Computed values

DFT-HSE06 gives NiPtSi4 (P2_12_12, No. 18) a volume of 14.7 Å³/atom.